First-principles data

With RPA@r2SCAN, we obtain for ordered Ta0.5Nb0.5Ni3 (Cmmm) a formation energy referenced to the I4/mmm phases of TaNi3 and NbNi3 of 3.214 meV per atom.